First-principles data

At the DFT-HSE06 level, Co2PoO3Cl2 (No. 11) shows a calculated E_gap of 3.99 eV.

According to DFT-HSE06, CaFrAsO4 (No. 11) has a calculated E_gap of 5.45 eV.

According to DFT-HSE06, OsYPO (No. 129) has a calculated E_gap of 0.00 eV.

According to DFT-HSE06, Sn3PbTe4 (No. 65) has a calculated E_gap of 0.24 eV.

According to DFT-HSE06, C6H4CuN6O4 (C2/m) has a calculated E_gap of 3.68 eV.

According to GW (G0W0@HSE06), MnCaGe (No. 129) has a calculated E_gap of 0.72 eV.

At the GW (G0W0@r2SCAN) level, TbKGeS4 (No. 4) (remark: 4f levels left out) shows a calculated E_gap of 4.20 eV.

At the DFT-HSE06 level, Pu2ScRb3Te6 (No. 12) shows a calculated E_gap of 1.84 eV.

At the DFT-HSE06 level, MnLaBaO4 (No. 107) shows a calculated E_gap of 0.00 eV.

At the DFT-r2SCAN level, VScB4 (No. 191) shows a calculated E_gap of 0.00 eV.

At the DFT-HSE06 level, C8H9FN6O (No. 2) shows a calculated E_gap of 4.01 eV.

At the DFT-HSE06 level, TiInCuSe3 (No. 63) shows a calculated E_gap of 0.21 eV.